We ran r²SCAN+rVV10 on the titanium molybdenum cobalt germanide TiMoCo2Ge2 (P-4m2) (remark: with a line 81% as strong at 298 cm⁻¹) and found that its strongest infrared line is 288 cm⁻¹.
When the sodium lithium gallium telluride NaLiGa2Te4 (I-4) is calculated with r2SCAN, the strongest infrared line is 249 cm⁻¹, the strength of the strongest infrared line is 569 km/mol per formula unit, the strength per volume of all the infrared lines is 6.43 km/mol per Å³, the share of the strongest infrared line in the strength of all is 34 % and the highest vibration at Γ, without the longitudinal shift is 249 cm⁻¹.